Computed values

| formula | symmetry | case | method | band gap of the bands used, in HSE06 with spin-orbit coupling [eV] |
|---|---|---|---|---|
| GaSbTe | No. 62 | temperature: 600, bands: hse06, carriers: electrons, doping: 19 | r2SCAN's bands fitted to HSE06's (with spin-orbit coupling) | 0.57 |